According to HISS, a Si DB backed by three Si atoms near the Si(001)/Al<sub>2</sub>O<sub>3</sub> interface (0.5 Å into the Si from interface 2, the lower (001) face of Si against Al2O3, total charge 0, reaction: among the atoms of Si-Cl + H2O, a step that breaks Si-Cl, Al-O and O-H and forms Si-O, Al-Cl and O-H) (remark: one path at one site in one model; not checked against measurements) has an energy of the initial state relative to the neutral passivated site alone and H2O in the gas of 0.26 eV.